Simulation summary

Crystal; Theory; Remark; E_th (thermochemical, 0 K) [eV]
the gas-phase dissociative electron attachment e⁻ + SO2H2 → S(O)H2⁻ (as loosely held pieces) + O; B2GP-PLYP-D3(BJ)//ωB97X-D3(BJ); not checked against measurements; 3.50